ordered RbI₀.₂₅Br₀.₇₅ in No. 65 was studied in r2SCAN+rVV10, where its mean net atomic charge of Rb from Bader analysis equals 0.83 e, its mean net atomic charge of I from Bader analysis equals -0.81 e and its mean net atomic charge of Br from Bader analysis equals -0.84 e.
Within r2SCAN meta-GGA, Co₄Ir₃ intermetallic in No. 139 is found to have a mean net atomic charge of Co from Bader analysis of 0.26 e and a mean net atomic charge of Ir from Bader analysis of -0.35 e.
gold molybdenum selenide (AuMo₆Se₆) in No. 12 was studied in r2SCAN+rVV10, where its mean net atomic charge of Au from Bader analysis equals 0.02 e, its mean net atomic charge of Mo from Bader analysis equals 0.66 e and its mean net atomic charge of Se from Bader analysis equals -0.67 e.
yttrium cobalt phosphide (YCo₅P₂) in No. 71 was studied in r2SCAN meta-GGA, where its mean net atomic charge of Y from Bader analysis equals 1.72 e, its mean net atomic charge of Co from Bader analysis equals -0.05 e and its mean net atomic charge of P from Bader analysis equals -0.74 e.
Y2Ni3PtAs4 in P-4m2 was studied in r2SCAN meta-GGA, where its mean net atomic charge of Y from Bader analysis equals 1.78 e, its mean net atomic charge of Ni from Bader analysis equals -0.17 e, its mean net atomic charge of Pt from Bader analysis equals -0.89 e and its mean net atomic charge of As from Bader analysis equals -0.54 e.
Within r2SCAN meta-GGA, CuPtPSe₂ in No. 36 is found to have a mean net atomic charge of Cu from Bader analysis of 0.43 e, a mean net atomic charge of Pt from Bader analysis of 0.00 e, a mean net atomic charge of P from Bader analysis of 0.28 e and a mean net atomic charge of Se from Bader analysis of -0.35 e.
Y₃NiRh₂In₃ intermetallic in No. 189 was studied in r2SCAN meta-GGA, where its mean net atomic charge of Y from Bader analysis equals 1.65 e, its mean net atomic charge of Ni from Bader analysis equals -0.91 e, its mean net atomic charge of Rh from Bader analysis equals -1.65 e and its mean net atomic charge of In from Bader analysis equals -0.25 e.
Within r2SCAN+rVV10, C₉H₉Br₃N₂O₃ in No. 2 is found to have a mean net atomic charge of C from Bader analysis of 0.54 e, a mean net atomic charge of H from Bader analysis of 0.15 e, a mean net atomic charge of O from Bader analysis of -1.21 e, a mean net atomic charge of N from Bader analysis of -1.32 e and a mean net atomic charge of Br from Bader analysis of 0.01 e.
Within r2SCAN meta-GGA, bismuth oxysulfide in No. 164 is found to have a mean net atomic charge of Bi from Bader analysis of 1.79 e, a mean net atomic charge of O from Bader analysis of -1.25 e and a mean net atomic charge of S from Bader analysis of -1.08 e.
Within r2SCAN+rVV10, C₁₄H₈MnN₈ in No. 15 is found to have a mean net atomic charge of Mn from Bader analysis of 1.58 e, a mean net atomic charge of C from Bader analysis of 0.66 e, a mean net atomic charge of N from Bader analysis of -1.43 e and a mean net atomic charge of H from Bader analysis of 0.08 e.
lanthanum palladium silicide (LaPd₂Si) in No. 63 was studied in r2SCAN meta-GGA, where its mean net atomic charge of La from Bader analysis equals 1.59 e, its mean net atomic charge of Pd from Bader analysis equals -0.93 e and its mean net atomic charge of Si from Bader analysis equals 0.27 e.
Sr3Ga10GeO20 in C2/m was studied in r2SCAN meta-GGA, where its mean net atomic charge of Sr from Bader analysis equals 1.68 e, its mean net atomic charge of Ga from Bader analysis equals 1.95 e, its mean net atomic charge of Ge from Bader analysis equals 2.53 e and its mean net atomic charge of O from Bader analysis equals -1.35 e.
ZnSnSi₂O₆ in No. 15 was studied in r2SCAN meta-GGA, where its mean net atomic charge of Zn from Bader analysis equals 1.38 e, its mean net atomic charge of Sn from Bader analysis equals 1.47 e, its mean net atomic charge of Si from Bader analysis equals 3.34 e and its mean net atomic charge of O from Bader analysis equals -1.59 e.
Within r2SCAN meta-GGA, Y₄Ni₂Ga₅ intermetallic in No. 10 is found to have a mean net atomic charge of Y from Bader analysis of 1.57 e, a mean net atomic charge of Ni from Bader analysis of -1.14 e and a mean net atomic charge of Ga from Bader analysis of -0.80 e.
Within r2SCAN meta-GGA, KCd₂AtO₆ in No. 146 is found to have a mean net atomic charge of K from Bader analysis of 0.85 e, a mean net atomic charge of Cd from Bader analysis of 1.35 e, a mean net atomic charge of At from Bader analysis of 3.26 e and a mean net atomic charge of O from Bader analysis of -1.14 e.
Ni₂AgZn₃ intermetallic in No. 123 was studied in r2SCAN meta-GGA, where its mean net atomic charge of Ni from Bader analysis equals -0.25 e, its mean net atomic charge of Ag from Bader analysis equals -0.20 e and its mean net atomic charge of Zn from Bader analysis equals 0.24 e.
silver chromium titanium sulfide (Ag₂CrTi₂S₆) in No. 12 was studied in r2SCAN meta-GGA, where its mean net atomic charge of Ag from Bader analysis equals 0.49 e, its mean net atomic charge of Cr from Bader analysis equals 1.40 e, its mean net atomic charge of Ti from Bader analysis equals 1.80 e and its mean net atomic charge of S from Bader analysis equals -1.00 e.
rhodium indium tin sulfide (Rh₃InSnS₂) in No. 166 was studied in r2SCAN meta-GGA, where its mean net atomic charge of Rh from Bader analysis equals -0.19 e, its mean net atomic charge of In from Bader analysis equals 0.88 e, its mean net atomic charge of Sn from Bader analysis equals 0.83 e and its mean net atomic charge of S from Bader analysis equals -0.57 e.
CoNi15 in P4/mmm was studied in r2SCAN meta-GGA, where its mean net atomic charge of Co from Bader analysis equals 0.21 e and its mean net atomic charge of Ni from Bader analysis equals -0.01 e.
Ca2YPd2 in P4/mbm was studied in r2SCAN meta-GGA, where its mean net atomic charge of Ca from Bader analysis equals 1.30 e, its mean net atomic charge of Y from Bader analysis equals 0.89 e and its mean net atomic charge of Pd from Bader analysis equals -1.74 e.
YCo9Si4 in I4/mcm was studied in r2SCAN meta-GGA, where its mean net atomic charge of Y from Bader analysis equals 1.83 e, its mean net atomic charge of Co from Bader analysis equals -0.27 e and its mean net atomic charge of Si from Bader analysis equals 0.16 e.
Within r2SCAN meta-GGA, strontium copper vanadium selenide (SrCuVSe₃) in No. 11 is found to have a mean net atomic charge of Sr from Bader analysis of 1.51 e, a mean net atomic charge of Cu from Bader analysis of 0.34 e, a mean net atomic charge of V from Bader analysis of 1.38 e and a mean net atomic charge of Se from Bader analysis of -1.08 e.
YNb₆Sn₆ intermetallic in No. 71 was studied in r2SCAN meta-GGA, where its mean net atomic charge of Y from Bader analysis equals 1.61 e, its mean net atomic charge of Nb from Bader analysis equals 0.48 e and its mean net atomic charge of Sn from Bader analysis equals -0.75 e.
radium iron selenide (RaFe₂Se₄) in No. 87 was studied in r2SCAN+rVV10, where its mean net atomic charge of Ra from Bader analysis equals 1.56 e, its mean net atomic charge of Fe from Bader analysis equals 0.91 e and its mean net atomic charge of Se from Bader analysis equals -0.85 e.